According to PBE, a sheet of CrI2 (chromous iodide) has an electron affinity (EA) of 4.32 eV.
According to PBEsol, a sheet of BiVBr6 has an electron affinity (EA) of 5.43 eV.
At the PBE level, a sheet of WPCl (remark: doubtful) shows an electron affinity (EA) of 5.51 eV.
At the PBE level, a sheet of BiSbSe3 (remark: doubtful) shows an electron affinity (EA) of 5.09 eV.
At the BLYP level, a sheet of ScSnSbTe4 (remark: doubtful) shows an electron affinity (EA) of 3.71 eV.
According to r2SCAN, a sheet of GaTe (+1.5% biaxial strain in its plane) has an electron affinity (EA) of 3.78 eV.
According to r2SCAN, a sheet of MoS2 (moly disulfide) has an electron affinity (EA) of 4.24 eV.
At the PBE level, a sheet of GaSe (gallium monoselenide) (under an in-plane biaxial strain of +1.6%) shows an electron affinity (EA) of 4.28 eV.
According to r2SCAN, a sheet of PtPI (+1% biaxial strain in its plane) (remark: doubtful) has an electron affinity (EA) of 4.00 eV.
According to PBEsol, a sheet of ReMoV2SeS7 (at the lattice parameters of W2MoReSeS7) (remark: doubtful) has an electron affinity (EA) of 5.33 eV.
According to HSEsol, a sheet of SnSSe (at the lattice parameters of PtSSe) has an electron affinity (EA) of 4.89 eV.
According to PBE, a sheet of SnO (+1% uniaxial strain along a shortest lattice vector) has an electron affinity (EA) of 2.31 eV.
According to RPBE, a sheet of GeBiSbTe4 (+2.4% biaxial strain in its plane) (remark: doubtful) has an electron affinity (EA) of 5.28 eV.
At the WC level, a sheet of CdS (cadmium monosulfide) shows an electron affinity (EA) of 4.47 eV.
According to PBE, a sheet of HfO2 (hafnium(IV) oxide) (at the lattice parameters of PtO2) has an electron affinity (EA) of 3.31 eV.
At the PBE level, a sheet of TiSnS4 (+3% biaxial strain in its plane) shows an electron affinity (EA) of 6.34 eV.